Within DFT-LDA, LiRhS2 in P-3m1, #164 is found to have a directional harmonic mean hole mass ⟨1/mh*⟩⁻¹ of 1.163 m₀.